Q: What does r2SCAN meta-GGA give for O vacancy near the amorphous Al2O3/amorphous InGa3Zn2O8 interface (3.9 Å into the amorphous InGa3Zn2O8 from interface 2, at a site bonded to 2 Ga + 1 Zn) (remark: one site in one model; a metastable level in HSE06; the glass itself may hold the carrier; the same calculation in HSE06 missed its lab check)?
A: The thermodynamic transition level ε(+1/0) relative to the valence band maximum of amorphous InGa3Zn2O8 is 1.05 eV.

Task: estimate the TASK result for an O vacancy with added 2 H near the interface of amorphous HfO2 on amorphous InGa3Zn2O8 (1.4 Å into the amorphous InGa3Zn2O8 from interface 1) (remark: one site in one model; one charge is only metastable; the passivant doesn't stay bonded at the defect; includes a wider rearrangement of the stack; the same calculation in HSE06 missed its lab check).
Answer: thermodynamic transition level ε(+4/+3) relative to the valence band maximum of amorphous InGa3Zn2O8 5.09 eV, thermodynamic transition level ε(+2/+1) relative to the valence band maximum of amorphous InGa3Zn2O8 5.69 eV and thermodynamic transition level ε(+2/0) relative to the valence band maximum of amorphous InGa3Zn2O8 3.82 eV